Computed values

RbLa4Sb2AsTe2 (R3m)
functional: r²SCAN+rVV10
atomic volume: 36 Å3/atom